DFT results

crystal, symmetry, system, method, result
tetragonal SrCaO2, I4_1/amd, +1.5% uniaxial strain along [110], DFT-r2SCAN, mean strain normal to the load axis -0.344 %
TiSeHI, R3m, -, PET-OMat-S+D3(BJ) (machine-learned potential), C44 15.76 GPa; VRH Poisson's ratio 0.254